Simulation summary

LaWF₆ in Fm3̄m, no. 225 by OFR2 -> average DOS within approximately ±0.2 eV of the Fermi level 1.739 states/eV per atom